Relaxed structures from a DFT study of Al on Ga's site near the interface of amorphous Al2O3 on amorphous InGaZnO4

They can include metastable forms and reference structures, such as a clean host or a free molecule. Learned potentials proposed many of the starting structures, and made any amorphous part.

A periodic cell (Al53Ga19In20O158Zn20), relaxed in HSE06:
270
Lattice="11 0 0 0 11 0 0 0 25.6374" pbc="T T T"
O 7.579 9.464 0.215
O 0.269 9.9 0.237
Al 8.303 3.739 0.261
In 2.581 3.937 0.491
O 5.705 7.185 0.644
Zn 6.914 0.224 0.661
Zn 3.552 0.531 0.671
O 8.976 5.267 1.001
In 9.406 9.066 1.047
Ga 5.695 5.298 1.065
In 10.935 6.114 1.122
In 3.578 7.5 1.066
O 1.385 7.689 1.108
O 5.84 3.222 1.172
O 3.841 5.383 1.283
O 3.063 2.196 1.634
O 9.03 2.732 1.562
Zn 10.942 2.889 1.599
O 3.337 9.792 1.581
O 0.359 0.966 1.722
Zn 1.462 9.607 1.827
O 0.902 4.462 2.173
O 5.796 0.28 2.313
O 9.646 7.499 2.501
O 8.799 10.552 2.481
Ga 5.804 2.099 2.562
O 6.387 5.561 2.852
Zn 8.438 5.738 2.853
Ga 10.367 0.274 3.086
O 4.295 7.688 3.074
Ga 2.842 2.008 3.431
Zn 8.844 2.844 3.481
O 0.397 9.7 3.479
In 4.265 9.867 3.464
O 1.071 6.705 3.702
O 7.163 2.034 3.806
O 4.599 2.653 3.879
Ga 10.733 7.943 3.939
Zn 4.998 4.666 3.973
Ga 1.349 4.861 3.954
O 2.889 0.331 4.118
In 7.379 10.901 4.137
O 9.279 4.545 4.231
Zn 2.888 7.102 4.273
In 6.02 7.325 4.288
O 1.639 2.996 4.358
O 6.023 9.383 4.403
O 10.105 1.449 4.475
O 3.211 5.165 4.554
O 7.881 6.915 5.041
Zn 1.596 10.157 5.029
O 2.968 8.82 5.126
Ga 5.697 2.398 5.506
O 6.168 4.199 5.519
O 8.745 10.07 5.51
Zn 0.128 2.95 5.669
O 10.62 8.104 5.73
O 6.569 0.874 5.942
O 0.852 4.905 5.874
In 8.241 5.012 5.937
O 5.041 6.834 6.117
In 2.785 4.032 6.366
In 9.766 0.54 6.49
O 4.132 2.318 6.583
In 8.655 8.23 6.582
Zn 0.28 6.54 6.714
O 0.817 10.733 6.722
In 3.866 8.296 6.934
O 9.732 2.598 7.034
Zn 2.737 0.937 7.113
O 1.49 2.535 7.187
O 4.15 10.392 7.297
Zn 5.63 5.397 7.381
O 9.399 6.304 7.368
O 1.727 7.699 7.614
In 6.37 10.822 7.676
O 7.433 4.439 7.774
O 7.058 8.82 7.817
Ga 0.818 9.313 7.926
O 3.983 4.495 7.995
O 8.437 0.426 8.155
In 8.086 2.564 8.507
Ga 4.41 2.722 8.557
O 6.081 1.897 8.656
O 10.131 9.061 8.654
In 0.243 3.022 8.812
Zn 8.56 5.514 9.005
O 4.197 8.329 9.028
O 3.333 1.171 9.113
Ga 3.885 10.224 9.189
O 5.912 6.112 9.276
O 1.975 9.774 9.353
O 10.968 1.098 9.556
O 9.438 3.793 9.634
Zn 2.252 7.596 9.581
In 6.292 8.139 9.646
O 5.697 10.388 9.789
O 1.658 3.904 10.021
In 9.367 10.93 9.991
Zn 1.671 0.518 10.147
O 8.326 7.056 10.226
Ga 9.983 7.909 10.154
O 4.509 3.442 10.371
Ga 4.698 5.299 10.374
O 0.484 6.931 10.406
Zn 6.138 1.244 10.557
O 8.09 1.505 10.595
O 3.218 6.434 10.771
Ga 2.861 3.032 11.191
O 9.743 9.377 11.316
In 1.187 5.331 11.614
O 2.179 1.425 11.723
In 9.193 2.847 11.74
O 3.382 9.365 11.867
O 5.442 5.936 12.033
Zn 7.544 6.272 11.974
Ga 4.223 7.523 11.991
O 5.892 8.488 11.959
O 5.259 1.219 12.245
O 10.94 3.701 12.268
O 8.115 4.519 12.406
Zn 4.994 10.334 12.419
O 2.841 4.27 12.518
O 10.134 1.095 12.803
Ga 0.956 1.275 13.076
Ga 9.793 8.939 13.116
O 8.297 7.757 13.218
Zn 4.353 4.904 13.446
O 0.544 8.282 13.442
Ga 2.288 9.115 13.353
O 3.271 7.358 13.53
Ga 5.939 2.04 13.702
O 0.599 5.616 13.66
O 7.789 2.186 13.791
Ga 6.686 8.436 13.77
O 1.543 10.757 13.935
O 5.875 3.842 14.032
Al 0.061 4 14.054
Al 7.758 4.059 14.069
O 6.246 10.184 14.083
O 1.022 2.548 14.349
O 9.49 9.938 14.606
Al 0.654 6.984 14.668
In 9.308 1.069 14.798
O 9.45 3.819 14.853
O 7.478 5.578 15.051
O 3.114 9.231 15.127
O 5.75 7.606 15.231
Al 3.651 7.508 15.342
O 5.321 1.451 15.385
O 4.136 5.7 15.364
O 10.206 7.238 15.621
Al 1.955 10.442 15.676
Al 6.188 10.932 15.681
Al 5.839 5.686 15.833
O 1.982 6.776 15.763
O 3.084 3.41 15.86
Al 1.415 2.533 16.1
O 0.678 4.272 16.133
Al 2.46 5.053 16.11
Al 8.642 6.494 16.071
Al 9.837 8.974 16.064
O 7.827 0.319 16.229
O 2.25 1.006 16.328
Al 4.607 2.763 16.427
O 8.196 8.25 16.378
O 0.47 9.667 16.388
O 10.537 1.878 16.463
Al 9.838 3.58 16.672
O 5.758 4.101 16.787
O 5.538 9.752 16.806
Al 6.517 8.218 16.938
O 8.937 5.144 17.208
O 8.087 2.81 17.252
O 3.968 7.668 17.306
O 6.665 6.391 17.368
Al 7.293 4.322 17.629
O 2.733 10.167 17.706
Al 7.907 1.155 17.782
O 4.306 1.936 17.942
O 2.53 5.218 17.88
Al 4.195 9.314 17.855
O 1.543 2.581 18.079
Al 0.988 9.586 18.097
Al 2.641 1.06 18.158
Al 2.738 6.883 18.345
O 10.326 3.516 18.509
Al 1.148 4.312 18.636
O 1.38 7.953 18.579
O 10.197 9.098 18.577
O 6.495 0.538 18.657
Al 10.894 1.794 18.655
O 6.731 8.493 18.722
O 0.875 0.207 18.846
O 9.332 0.815 18.759
O 0.119 5.755 18.898
Al 9.46 5.056 19.211
Al 7.206 6.783 19.152
O 7.466 4.75 19.336
O 8.943 6.84 19.331
Al 10.697 7.444 19.284
Al 5.129 1.515 19.481
O 4.552 9.354 19.641
Al 9.488 10.308 19.663
Al 6.383 9.97 19.797
O 3.347 0.895 19.896
O 3.467 6.743 19.954
O 1.864 4.251 20.356
O 5.958 6.393 20.364
O 0.451 1.915 20.458
O 5.999 2.808 20.465
O 7.998 10.173 20.509
Al 0.975 0.201 20.73
Al 4.85 7.769 20.744
Al 6.163 4.63 20.8
O 5.577 0.361 20.888
O 9.765 4.721 20.94
O 2.072 9.763 20.866
Al 3.759 10.481 20.948
O 0.11 7.481 21.011
Al 2.95 5.476 21.059
O 10.444 10.377 21.095
Al 1.29 3.005 21.485
O 6.2 8.794 21.46
O 4.377 4.573 21.641
Al 6.609 1.672 21.825
Al 0.054 5.784 21.801
Al 1.667 8.171 21.779
O 3.617 8.23 22.014
Al 7.595 9.624 22.135
O 1.821 6.274 22.156
O 8.276 2.357 22.27
O 7.196 4.854 22.315
Al 8.89 4.209 22.402
O 0.997 0.472 22.543
O 2.682 2.468 22.517
O 0.391 3.957 22.638
O 3.866 10.942 22.756
Al 4.146 3.368 22.918
Al 10.608 10.242 22.878
O 6.999 0.112 23.009
O 9.059 9.077 22.989
O 5.612 2.397 23.129
O 9.786 5.937 23.085
Al 2.465 0.857 23.311
O 0.766 8.856 23.277
O 5.047 6.439 23.627
Al 4.156 7.902 23.638
Al 6.595 5.746 23.732
Al 5.354 10.835 23.722
Al 9.283 7.462 23.754
Al 8.702 1.73 23.884
O 9.99 0.531 24.189
O 7.589 7.164 24.188
O 5.368 9.129 24.238
O 9.297 3.557 24.26
Al 0.092 3.92 24.337
O 4.072 3.479 24.684
O 2.837 8.043 24.764
O 2.143 0.523 24.967
Al 5.72 2.642 25.023
Al 1.047 8.387 25.008
O 6.75 4.601 25.122
O 5.205 0.808 25.215
O 7.511 1.999 25.19
O 1.011 5.119 25.208
O 10.268 7.659 25.218
Al 6.558 8.214 25.186
O 0.582 2.559 25.33
Al 0.436 0.733 25.501

A periodic cell (Al53Ga19In20O158Zn20, charge +1, net moment 1 μB), relaxed in HSE06:
270
Lattice="11 0 0 0 11 0 0 0 25.6374" pbc="T T T"
Al 8.27 3.742 0.024
O 7.578 9.399 0.237
O 0.268 9.874 0.217
In 2.636 3.954 0.484
O 5.718 7.192 0.644
Zn 3.544 0.527 0.711
Zn 6.575 10.875 0.788
O 8.993 5.159 1.053
Ga 5.71 5.302 1.079
In 3.61 7.531 1.077
O 1.413 7.675 1.093
In 9.423 9.051 1.078
O 5.825 3.221 1.157
In 0.01 6.101 1.159
O 3.857 5.407 1.293
O 9.067 3.054 1.512
O 0.218 0.947 1.644
O 2.985 2.21 1.637
Zn 0.039 2.862 1.555
O 3.332 9.747 1.586
Zn 1.465 9.589 1.804
O 5.451 0.332 2.226
O 0.886 4.444 2.212
Ga 5.832 2.09 2.549
O 9.688 7.428 2.495
O 8.83 10.423 2.616
O 6.409 5.575 2.861
Zn 8.428 5.773 2.928
Ga 10.392 0.249 3.114
O 4.364 7.714 3.102
Ga 2.898 2.008 3.449
Zn 8.87 2.843 3.507
O 0.435 9.675 3.473
In 4.301 9.885 3.487
O 7.258 1.865 3.657
O 1.135 6.69 3.682
O 4.659 2.65 3.89
Ga 10.784 7.903 3.932
Zn 5.03 4.692 4.015
Ga 1.356 4.838 3.982
O 2.897 0.325 4.123
O 9.245 4.55 4.237
Zn 2.947 7.096 4.29
In 6.089 7.393 4.306
O 6.144 9.465 4.347
O 10.116 1.521 4.373
O 1.705 2.979 4.399
In 7.605 10.915 4.408
O 3.228 5.16 4.577
Zn 1.625 10.116 5.016
O 7.945 6.961 5.056
O 3.04 8.816 5.156
O 6.208 4.152 5.516
Ga 5.664 2.381 5.564
Zn 0.104 2.754 5.642
O 10.689 8.064 5.718
O 8.909 10.178 5.849
O 0.802 4.832 5.858
O 6.648 0.943 6.043
In 8.241 5.035 5.951
O 5.116 6.815 6.112
In 2.737 3.977 6.343
O 4.09 2.267 6.572
Zn 0.308 6.479 6.697
In 8.754 8.232 6.685
O 0.977 10.665 6.773
In 3.959 8.271 6.959
Zn 2.742 0.856 7.103
O 9.722 2.491 7.127
In 9.938 0.386 7.168
O 1.459 2.48 7.184
Zn 5.623 5.372 7.401
O 9.427 6.264 7.368
O 4.233 10.356 7.352
O 1.834 7.571 7.591
O 7.433 4.449 7.787
O 7.038 8.803 7.817
In 6.402 10.83 7.779
Ga 0.924 9.164 7.877
O 3.959 4.465 7.957
In 8.034 2.579 8.546
Ga 4.344 2.704 8.537
O 10.193 8.928 8.465
O 8.36 0.388 8.552
O 6.024 1.913 8.652
In 0.223 3.049 8.783
Zn 8.548 5.549 9.008
O 3.299 1.145 9.091
O 4.226 8.288 9.068
Ga 3.888 10.18 9.241
O 10.88 0.994 9.32
O 5.91 6.077 9.301
O 1.988 9.707 9.35
O 9.446 3.846 9.636
Zn 2.267 7.534 9.583
In 6.314 8.123 9.65
O 5.653 10.41 9.907
Zn 1.606 0.501 10.004
O 1.613 3.919 10.019
Ga 9.988 7.979 10.084
O 8.323 7.109 10.207
O 4.465 3.416 10.368
Ga 4.694 5.272 10.395
O 0.466 6.96 10.402
In 9.335 0.258 10.539
Zn 6.001 1.376 10.57
O 7.924 1.798 10.712
O 3.195 6.386 10.799
Ga 2.808 3.027 11.18
O 9.745 9.388 11.306
O 2.074 1.412 11.601
In 1.185 5.364 11.628
In 9.143 3.118 11.711
O 3.413 9.341 11.833
O 5.411 5.913 12.05
Zn 7.499 6.397 11.982
Ga 4.225 7.502 11.998
O 5.923 8.439 11.988
O 5.198 1.23 12.285
O 10.95 3.713 12.303
Zn 5.048 10.32 12.326
O 10.081 1.041 12.486
O 2.801 4.221 12.547
O 8.092 4.68 12.481
Ga 0.884 1.252 12.966
Ga 9.809 8.937 13.113
O 8.305 7.801 13.257
Ga 2.298 9.12 13.308
O 0.548 8.291 13.431
Zn 4.333 4.865 13.453
O 3.25 7.367 13.524
Ga 5.954 2.032 13.707
O 0.585 5.637 13.661
O 7.816 2.218 13.786
Ga 6.688 8.466 13.812
O 1.513 10.763 13.852
O 5.874 3.833 14.038
Al 0.056 4.021 14.103
Al 7.729 4.107 14.106
O 6.265 10.219 14.078
O 0.835 2.425 14.334
O 9.522 10.007 14.58
Al 0.648 7.007 14.668
In 9.293 1.11 14.801
O 9.418 3.853 14.869
O 7.446 5.614 15.083
O 3.091 9.257 15.099
O 5.728 7.634 15.246
O 4.12 5.714 15.349
Al 3.631 7.532 15.333
O 5.335 1.472 15.395
O 10.199 7.281 15.618
Al 1.917 10.468 15.596
Al 6.186 10.949 15.684
O 3.06 3.402 15.794
O 1.972 6.79 15.763
Al 5.811 5.735 15.857
O 0.677 4.265 16.026
Al 1.386 2.519 16.065
Al 2.453 5.057 16.074
Al 8.639 6.527 16.068
Al 9.827 9.022 16.063
O 7.827 0.339 16.233
O 2.228 1.003 16.298
Al 4.594 2.79 16.404
O 8.18 8.29 16.352
O 0.47 9.7 16.36
O 10.495 1.891 16.479
Al 9.793 3.592 16.68
O 5.729 4.139 16.795
O 5.533 9.776 16.81
Al 6.512 8.248 16.949
O 8.932 5.176 17.21
O 8.059 2.845 17.258
O 3.962 7.69 17.294
O 6.654 6.425 17.387
Al 7.272 4.367 17.629
O 2.738 10.195 17.725
Al 7.896 1.184 17.783
O 2.516 5.217 17.845
O 4.281 1.959 17.915
Al 4.19 9.334 17.855
O 1.532 2.593 18.045
Al 2.634 1.066 18.134
Al 0.999 9.609 18.068
Al 2.732 6.887 18.32
O 10.327 3.536 18.492
O 1.379 7.968 18.537
O 10.193 9.116 18.528
Al 10.886 1.81 18.645
Al 1.163 4.314 18.649
O 6.48 0.566 18.656
O 6.743 8.527 18.728
O 0.862 0.225 18.835
O 9.318 0.842 18.764
O 0.133 5.76 18.905
Al 9.465 5.072 19.217
Al 7.221 6.818 19.156
O 7.464 4.789 19.337
O 8.959 6.861 19.326
Al 10.711 7.461 19.253
Al 5.105 1.538 19.452
O 4.566 9.387 19.644
Al 9.495 10.317 19.634
Al 6.39 10.007 19.797
O 3.37 0.902 19.883
O 3.483 6.755 19.927
O 1.91 4.249 20.336
O 5.965 2.868 20.402
O 5.974 6.44 20.376
O 0.464 1.933 20.451
O 8.011 10.177 20.495
Al 0.964 0.216 20.723
Al 4.854 7.801 20.735
Al 6.163 4.677 20.78
O 2.062 9.779 20.846
O 5.624 0.411 20.914
O 9.772 4.699 20.936
Al 3.739 10.482 20.942
Al 2.97 5.493 21.046
O 0.136 7.505 20.968
O 10.443 10.379 21.074
Al 1.312 3.022 21.476
O 6.194 8.842 21.477
Al 6.592 1.775 21.723
O 4.391 4.597 21.659
Al 0.072 5.804 21.77
Al 1.67 8.178 21.754
O 3.62 8.269 21.992
O 1.842 6.301 22.127
Al 7.632 9.606 22.112
O 8.254 2.33 22.241
O 7.193 4.84 22.295
Al 8.895 4.189 22.404
O 0.996 0.456 22.547
O 2.691 2.451 22.504
O 0.462 4.01 22.62
O 3.868 10.942 22.742
Al 4.15 3.354 22.901
Al 10.617 10.213 22.852
O 9.832 6.018 23.017
O 9.077 9.063 22.966
O 7.126 0.113 23.082
O 5.595 2.336 23.096
Al 2.463 0.85 23.318
O 0.764 8.831 23.268
O 5.09 6.525 23.612
Al 4.161 7.963 23.62
Al 6.604 5.763 23.691
Al 9.32 7.473 23.749
Al 5.382 10.88 23.666
Al 8.444 1.364 23.75
O 9.928 0.446 24.139
O 9.307 3.776 24.183
O 7.626 7.149 24.172
O 5.399 9.176 24.225
Al 0.09 3.931 24.304
O 4.1 3.471 24.666
O 2.855 8.066 24.758
O 2.139 0.527 24.978
Al 5.728 2.616 25.023
Al 1.06 8.372 24.999
O 7.539 2.101 25.095
O 6.732 4.657 25.107
Al 6.556 8.17 25.133
O 5.227 0.795 25.192
O 1.038 5.077 25.238
O 0.496 2.521 25.262
O 10.265 7.624 25.252
Al 0.389 0.709 25.439

A periodic cell (Al53Ga19In20O158Zn20, charge -1, net moment 1 μB), relaxed in HSE06:
270
Lattice="11 0 0 0 11 0 0 0 25.6374" pbc="T T T"
O 7.583 9.467 0.199
O 0.279 9.899 0.211
Al 8.303 3.745 0.251
In 2.574 3.939 0.486
O 5.698 7.178 0.622
Zn 6.938 0.232 0.677
Zn 3.564 0.535 0.681
O 8.967 5.273 0.989
In 9.412 9.071 1.038
Ga 5.69 5.291 1.06
In 10.931 6.115 1.131
In 3.573 7.502 1.067
O 1.382 7.69 1.1
O 5.829 3.225 1.158
O 3.835 5.385 1.266
O 9.034 2.736 1.542
O 3.06 2.203 1.63
Zn 10.944 2.887 1.596
O 3.335 9.79 1.57
O 0.357 0.962 1.704
Zn 1.459 9.613 1.82
O 0.908 4.46 2.159
O 5.783 0.291 2.298
O 8.785 10.574 2.439
O 9.642 7.505 2.489
Ga 5.791 2.109 2.557
O 6.38 5.556 2.836
Zn 8.43 5.753 2.851
Ga 10.355 0.277 3.071
O 4.285 7.686 3.067
Ga 2.83 2.017 3.43
Zn 8.843 2.852 3.467
O 0.386 9.704 3.464
In 4.251 9.867 3.464
O 1.062 6.708 3.68
O 7.159 2.046 3.786
O 4.587 2.661 3.874
Ga 1.34 4.865 3.949
Ga 10.725 7.946 3.934
Zn 4.991 4.677 3.973
O 2.874 0.335 4.1
In 7.367 10.912 4.121
O 9.292 4.552 4.21
O 1.621 3.003 4.347
Zn 2.877 7.107 4.274
In 6.015 7.326 4.283
O 10.098 1.461 4.448
O 6.019 9.385 4.381
O 3.202 5.171 4.55
O 7.888 6.91 5.008
Zn 1.583 10.164 5.026
O 2.961 8.829 5.117
Ga 5.68 2.41 5.503
O 6.163 4.205 5.51
O 8.745 10.073 5.47
Zn 0.119 2.97 5.665
O 10.623 8.116 5.725
O 6.54 0.874 5.918
O 0.848 4.923 5.869
In 8.251 5.009 5.925
O 5.037 6.843 6.114
In 2.777 4.061 6.38
In 9.761 0.549 6.458
O 4.116 2.337 6.584
In 8.64 8.236 6.553
Zn 0.274 6.553 6.722
O 0.82 10.751 6.725
In 3.859 8.308 6.933
O 9.719 2.616 7.013
Zn 2.714 0.952 7.114
O 1.479 2.557 7.186
O 4.136 10.409 7.302
Zn 5.634 5.411 7.373
O 9.391 6.317 7.36
O 1.724 7.711 7.619
In 6.352 10.834 7.665
O 7.422 4.45 7.763
O 7.049 8.835 7.801
Ga 0.816 9.327 7.928
O 3.989 4.513 8.009
O 8.426 0.438 8.122
In 8.076 2.569 8.476
O 6.07 1.897 8.645
Ga 4.403 2.731 8.552
O 10.131 9.076 8.672
In 0.237 3.038 8.812
Zn 8.547 5.528 8.991
O 4.189 8.343 9.034
O 3.313 1.196 9.125
Ga 3.871 10.243 9.193
O 5.922 6.126 9.276
O 1.966 9.794 9.367
O 10.939 1.139 9.618
O 9.416 3.797 9.621
Zn 2.262 7.62 9.584
In 6.297 8.158 9.636
O 5.673 10.401 9.809
In 9.351 10.904 9.948
O 1.683 3.909 10.008
Zn 1.647 0.534 10.165
O 8.337 7.053 10.239
Ga 9.991 7.912 10.165
O 4.53 3.444 10.375
Ga 4.707 5.304 10.361
O 0.505 6.951 10.422
Zn 6.129 1.257 10.552
O 8.079 1.482 10.591
O 3.224 6.438 10.776
Ga 2.876 3.026 11.177
O 9.762 9.38 11.332
In 1.241 5.354 11.593
O 2.184 1.433 11.748
In 9.191 2.842 11.68
O 3.38 9.365 11.886
O 5.451 5.936 12.031
Zn 7.549 6.256 11.963
Ga 4.229 7.526 11.999
O 5.89 8.494 11.984
O 10.938 3.727 12.177
O 5.269 1.224 12.26
O 8.135 4.504 12.419
Zn 5.012 10.335 12.397
O 2.854 4.263 12.512
O 10.154 1.165 12.855
Ga 0.98 1.306 13.119
Ga 9.797 8.915 13.116
O 8.301 7.736 13.232
Zn 4.364 4.903 13.436
Ga 2.287 9.12 13.364
O 3.277 7.348 13.539
O 0.556 8.268 13.462
Ga 5.945 2.04 13.719
O 0.628 5.587 13.682
Ga 6.691 8.433 13.773
O 7.79 2.192 13.855
Al 0.005 3.989 13.921
O 5.879 3.845 14.037
O 1.537 10.768 13.959
Al 7.77 4.053 14.081
O 6.263 10.184 14.093
O 1.031 2.635 14.366
O 9.495 9.921 14.605
Al 0.669 6.963 14.678
In 9.309 1.048 14.813
O 9.49 3.873 14.861
O 7.479 5.567 15.063
O 3.104 9.223 15.138
O 5.753 7.602 15.238
Al 3.66 7.502 15.346
O 5.325 1.444 15.401
O 4.145 5.693 15.373
O 10.216 7.221 15.625
Al 1.952 10.437 15.695
Al 6.199 10.925 15.688
Al 5.844 5.675 15.842
O 1.992 6.759 15.779
O 3.084 3.402 15.883
Al 1.401 2.537 16.13
Al 2.5 5.053 16.145
Al 8.655 6.475 16.071
Al 9.839 8.959 16.061
O 7.838 0.29 16.247
O 2.24 1.007 16.334
O 10.535 1.878 16.433
Al 4.607 2.749 16.443
O 0.715 4.267 16.409
O 8.204 8.229 16.384
O 0.465 9.661 16.403
Al 9.852 3.573 16.688
O 5.758 4.088 16.797
O 5.542 9.748 16.81
Al 6.519 8.208 16.94
O 8.084 2.792 17.242
O 8.93 5.13 17.218
O 3.977 7.674 17.309
O 6.656 6.383 17.377
Al 7.295 4.302 17.634
O 2.729 10.163 17.708
Al 7.915 1.143 17.791
O 2.603 5.224 17.91
Al 4.2 9.319 17.858
O 4.303 1.918 17.953
O 1.538 2.538 18.127
Al 0.982 9.574 18.113
Al 2.637 1.047 18.174
Al 2.758 6.891 18.358
O 10.291 3.483 18.538
Al 1.124 4.323 18.502
O 1.385 7.942 18.582
O 10.196 9.081 18.59
O 6.499 0.529 18.662
Al 10.899 1.791 18.723
O 6.741 8.488 18.723
O 9.339 0.804 18.771
O 0.867 0.186 18.875
O 0.099 5.75 18.854
Al 9.458 5.039 19.219
Al 7.205 6.775 19.152
O 7.461 4.731 19.341
O 8.938 6.825 19.348
Al 10.694 7.424 19.281
Al 5.128 1.496 19.49
O 4.559 9.347 19.642
Al 9.495 10.295 19.673
Al 6.39 9.96 19.801
O 3.35 0.87 19.907
O 3.472 6.76 19.971
O 1.831 4.269 20.317
O 5.957 6.384 20.361
O 0.442 1.89 20.502
O 5.998 2.793 20.462
O 8.002 10.168 20.514
Al 0.978 0.178 20.755
Al 6.158 4.618 20.793
Al 4.859 7.761 20.756
O 5.584 0.346 20.893
O 9.77 4.708 20.946
O 2.07 9.741 20.863
Al 2.94 5.461 21.03
O 0.12 7.452 21.003
Al 3.759 10.452 20.963
O 10.443 10.359 21.11
Al 1.298 3.027 21.458
O 6.213 8.782 21.459
O 4.368 4.557 21.614
Al 6.609 1.662 21.825
Al 0.07 5.765 21.806
Al 1.672 8.153 21.777
O 3.631 8.258 22.016
Al 7.598 9.619 22.141
O 1.841 6.27 22.155
O 8.273 2.35 22.263
O 7.19 4.848 22.308
Al 8.881 4.207 22.4
O 2.68 2.461 22.494
O 1.01 0.429 22.564
O 0.421 3.972 22.635
O 3.871 10.943 22.761
Al 4.142 3.364 22.906
Al 10.61 10.223 22.893
O 7.001 0.107 23.012
O 9.059 9.068 22.994
O 5.61 2.396 23.121
O 9.789 5.93 23.082
Al 2.473 0.862 23.314
O 0.761 8.826 23.271
O 5.042 6.432 23.588
Al 4.159 7.899 23.637
Al 6.59 5.744 23.723
Al 5.357 10.832 23.731
Al 9.283 7.452 23.756
Al 8.703 1.728 23.879
O 9.988 0.529 24.183
O 9.299 3.558 24.241
O 7.585 7.159 24.18
O 5.371 9.123 24.234
Al 0.094 3.929 24.33
O 4.064 3.476 24.669
O 2.838 8.035 24.758
O 2.158 0.541 24.972
Al 5.716 2.642 25.015
Al 1.048 8.374 25.005
O 6.746 4.597 25.106
O 5.21 0.81 25.212
O 7.512 2.003 25.18
O 1.005 5.129 25.203
O 10.265 7.655 25.216
Al 6.563 8.215 25.184
O 0.58 2.563 25.316
Al 0.444 0.736 25.492
